Calculations on chalcopyrite MgSiN2 ((001) in-plane biaxial strain of +2.4%, no out-of-plane cell relaxation) with PBEsol yield a mean electron mass of 0.43 electron masses.